Compound & Symmetry & Method & Electronic contribution to the dielectric constant from r2SCAN & experimental value \\
\hline
MgGe2O5 & Cmcm & r2SCAN & 3.52 & - \\
LaZnGeH & P3m1 & r2SCAN & 20.11 & - \\
CuGaSe$_{4}$Si & I-4 & r2SCAN & 7.46 & - \\
chalcopyrite-type CuN$_{2}$P & - & r2SCAN & 6.07 & - \\
NbSb3O7 & P-1 & r2SCAN & 4.68 & - \\
BiO$_{4}$Sb & P-1 & r2SCAN & 5.08 & - \\
Mg$_{8}$N$_{6}$Zn & P6$_{3}$/mcm & r2SCAN & 5.18 & - \\
AgCd2InSe4 & I-42m & r2SCAN & 7.33 & - \\
CaO$_{4}$S & P6$_{2}$22 & r2SCAN & 2.35 & CaO4S (anhydrite, Cmcm): electronic permittivity = 2.5 (polycrystal, at optical frequencies) \\
AlSbTeZn & Pmn2$_{1}$ & r2SCAN & 9.05 & - \\
BeO$_{2}$Zn & I-42d & r2SCAN & 3.58 & - \\
As$_{2}$CdO$_{6}$ & P-31m & r2SCAN & 3.78 & - \\
SrNdAlO4 & I4mm & r2SCAN & 3.96 & - \\
Al$_{2}$MgTe$_{4}$ & I-4 & r2SCAN & 6.23 & - \\
AsCdP & Pna2$_{1}$ & r2SCAN & 9.67 & - \\
Li$_{3}$MoO$_{4}$ & I-42m & r2SCAN & 4.75 & - \\